Q: What does r²SCAN give for cubic yttrium aluminum oxide Y3AlO (Pm-3m, no. 221)?
A: The cell volume per atom is 21.0 Å³/atom.

Task: estimate the r²SCAN result for tetragonal calcium beryllium germanide CaBe2Ge2 (P4/nmm, no. 129).
Answer: magnetic moment per atom 0.00 μB/atom